Computed values

According to rev-vdW-DF2, Mo in place of one Ti atom 5.1 Å below the Si/Ti-terminated TiSi(210) surface (axes b < c < a) has a perpendicular height of molybdenum measured from the outermost atoms of the clean surface of -5.14 angstrom, a deviation of the molybdenum atom from the regular lattice position of 0.01 angstrom, a minimum Mo–Si interatomic distance of 2.54 angstrom, a Bader net atomic charge Q(Mo) of 0.17 e and a largest shift in a host atom's position of 0.05 angstrom.
At the rev-vdW-DF2 level, Mo substituting for one Ti atom 0.6 Å beneath the Si/Ti-terminated (131) surface of C54 TiSi₂ (indices refer to a cell with a < b < c) shows a perpendicular height of molybdenum measured from the outermost atoms of the clean surface of -0.73 angstrom, a deviation of the molybdenum atom from the regular lattice position of 0.12 angstrom, a minimum Mo–Si interatomic distance of 2.50 angstrom, a minimum Mo–Ti interatomic distance of 3.12 angstrom, a Bader net atomic charge Q(Mo) of 0.10 e and a largest shift in a host atom's position of 0.08 angstrom.